Computed values

According to DFT-PBEsol, ordered W0.5Mo0.5O3 (P4cc) (-0.5% equibiaxial strain in (001)) (remark: doubtful) has a hole mass (harmonic mean over directions) of 1.822 m_e.